Crystal; Symmetry; Case; Functional; Result; experiment
Nb₄S₅Se₃; P3m1, #156; (0001)-plane biaxial strain: +3%; rev-vdW-DF2; "energy relative to the unstrained cell 23.85 meV/atom; mean in-plane stress, positive in tension 5.813 GPa"; -
iron platinum; R-3m, #166; -; revPBE; theoretical band gap 0.00 eV; FePt (P4/mmm): band gap 0 eV (metallic, no gap)